DFT results

Calculations on GaNb4Se8 [No. 216] with HSE06 yield a calculated Eg^dir of 1.22 eV.
With r2SCAN+rVV10, we obtain for Rb6O2BrCl [Cmmm] a hole effective mass along the a axis of 0.72 m_e, a hole eff. mass (b direction) of 3.7 m_e and a hole effective mass along the c axis of 4.5 m_e.
Calculations on MgFeRhIr [No. 216] with r2SCAN + spin-orbit coupling yield a μ₀M_spin of 0.89 T.
With r2SCAN, we obtain for CaPtAl [No. 62] an absolute value of eQV_zz/h at the aluminum nucleus of 3.73 MHz and a maximum aluminum nuclear quadrupole resonance (NQR) frequency of 1.11 MHz.
With r2SCAN, we obtain for Mn2GaS4 [No. 227] a V/N of 19.0 Å^3/atom.
With r2SCAN+rVV10, we obtain for In2TiTa2Se6 [C2/m] an occupation n_5s per In atom of 1.5, an occupied In 5s band center relative to the Fermi level of -4.55 eV, an occupation n_5p per In atom of 1.4, an occupation n_3d per Ti atom of 2.7, an occupied Ti 3d band center relative to the Fermi level of -2.75 eV and an occupation n_5d per Ta atom of 3.9.
With r2SCAN, we obtain for LaAl [No. 63] a V/N of 26.6 Å^3/atom.
With r2SCAN, we obtain for Hf3Au4Si2 [No. 189] an occupation n_5d per Hf atom of 3.2, an occupied Hf 5d band center relative to the Fermi level of -2.97 eV, an occupation n_5d per Au atom of 9.5, an occupied Au 5d band center relative to the Fermi level of -5.82 eV, an occupation n_3p per Si atom of 3.2 and an occupied Si 3p band center relative to the Fermi level of -4.23 eV.